DFT (LDA) predicts that monoclinic gallium aluminum phosphide Ga₅AlP₆ [Pm, #6] has a hole mass (harmonic mean over directions) of 0.211 m_e.